1. OH-terminated amorphous InGaZnO4 (6.9 OH nm⁻²), surface In atom (bonded to 5 O; 1.4 Å below the surface's top heavy atom): r2SCAN on r2SCAN+rVV10 geometries (remark: one small patch, and a learned potential made the glass; the surface is metastable, as it has a lower form) ground-state QTAIM charge of In 1.95 e, In Bader charge (core-hole state, incl. hole charge) 2.39 e